First-principles data

Formula & Space group & Theory & Remark & Total (electronic + ionic) dielectric constant \\
\hline
BaV$_3$O$_8$ & P$\bar{1}$, no. 2 & r²SCAN+U and HSE06 & - & 24.3 \\
MgFe2O5 & Cmcm & PBEsol+U & - & 30.4 \\
K$_2$MgMo$_2$O$_8$·2H$_2$O & P$\bar{1}$, no. 2 & DFT (r2SCAN) & - & 5.7 \\
SrPo & Fm$\bar{3}$m, no. 225 & r²SCAN and r²SCAN+rVV10 & - & 11.0 \\
sarcopside-type Co3(PO4)2 & P21/c & r²SCAN+U and HSE06 & - & 7.1 \\
CuTi$_2$O$_2$(PO$_4$)$_2$ & P2$_1$/c, no. 14 & r²SCAN and HSE06 & - & 11.0 \\
γ-Co$_2$SiO$_4$ & - & r²SCAN+U and HSE06 & - & 8.9 \\
SrMg2CrN4 & Pmn21 & DFT (r2SCAN) & - & 12.0 \\
GaPOSe$_3$ & P1, no. 1 & DFT (r2SCAN) & - & 8.0 \\
orthorhombic BaNiO₂ & Cmcm, orthorhombic & r²SCAN+U & - & 32.6 \\
V$_3$WSe$_8$ & Cm, no. 8 & r²SCAN+U+rVV10 and PBEsol+U & - & 24.0 \\
CdIn$_4$P$_4$Se & R3m, no. 160 & r²SCAN and r²SCAN+rVV10 & - & 12.2 \\
CuMnO$_3$ & P$\bar{1}$, no. 2 & PBEsol+U & - & 15.8 \\
RhSbO4 & I41md & DFT (r2SCAN) & - & 12.0 \\
RbV$_5$S$_8$ & Cm, no. 8 & r²SCAN+U and HSE06 & - & 14.3 \\
Ruddlesden–Popper NaSmTiO$_4$ & P4/nmm, no. 129 & DFT (r2SCAN) & - & 24.9 \\
CuCd2GaSe4 & I-42m & r²SCAN and r²SCAN+rVV10 & - & 11.2 \\
InGaN$_2$ & I$\bar{4}$2d, no. 122 & DFT (r2SCAN) & - & 12.1 \\
AgInHfS4 & Imma & DFT (r2SCAN) & - & 21.1 \\
Eu$_2$Si$_5$N$_8$ & Pmn2$_1$, no. 31 & r²SCAN and HSE06 & has imaginary modes & 15.1 \\
Ba$_2$ZnSbN & P2$_1$/m, no. 11 & r²SCAN and r²SCAN+rVV10 & - & 21.7 \\
Zn$_2$P$_2$S$_7$ & C2, no. 5 & DFT (r2SCAN) & - & 8.3 \\
LaYSb$_2$O$_8$ & I$\bar{4}$, no. 82 & DFT (r2SCAN) & - & 20.2 \\
Ba$_3$MnUS$_6$ & R$\bar{3}$c, no. 167 & r²SCAN+rVV10 and PBEsol+U & - & 16.5 \\
RbPdF$_3$ & Pm$\bar{3}$m, no. 221 & r²SCAN and HSE06 & - & 7.2 \\
NiTi$_2$O$_5$ & Cmcm, no. 63 & r²SCAN+U and HSE06 & - & 23.0 \\
Na$_3$NpO$_4$(OH)$_2$ & Fdd2, no. 43 & DFT (r2SCAN) & - & 9.4 \\
ZnPtF$_6$ & R$\bar{3}$, no. 148 & DFT (r2SCAN) & - & 5.5 \\
LiBr·H2O & Cmcm & DFT (r2SCAN) & - & 9.0 \\
M-type GdTaO$_4$ & - & DFT-PBEsol & - & 20.4 \\
MnSn$_2$SbO$_8$ & Cmmm, no. 65 & r²SCAN+U and PBEsol+U & - & 12.8 \\
Rb$_2$CoF$_6$ & Fm$\bar{3}$m, no. 225 & r²SCAN+U and HSE06 & - & 4.7 \\